{"formula": "RuAl", "sg": "Pm-3m, no. 221", "case": "free-standing 3.01 nm thick (111) film, 35 atomic planes, top and bottom surfaces terminated by aluminum", "xc": "r2SCAN", "density of states at the Fermi level [states/(eV atom)]": 0.828}
{"formula": "NiAl", "sg": "Pm-3m, no. 221", "case": "free-standing 1.86 nm thick (100) film, 13 atomic planes, top and bottom surfaces terminated by aluminum", "xc": "RPBE on rescaled r²SCAN geometries", "density of states at the Fermi level [states/(eV atom)]": 0.540}